DFT-HSE06 gives the point defect Ga(Ge) in ordered Sn0.125Ge0.125Si0.75 (P3m1, No. 156) (sublattice concentration 1/4) a substitutional energy of 0.39 eV.
DFT-r2SCAN predicts that As substituting for Te (site 1 of 3) in MgCd5Te6 (P-4m2) (1 in 12) has a substitutional energy of 1.72 eV.
DFT-PBEsol gives Bi substituting for Au in Ba2AuS3 (C2/m) (1 in 5) a substitutional energy of 0.29 eV.
MACE-MPA-0 (machine-learned potential) gives the point defect P(Se) in chalcopyrite silver aluminum selenide (sublattice concentration 1/16) a substitutional energy of 0.95 eV.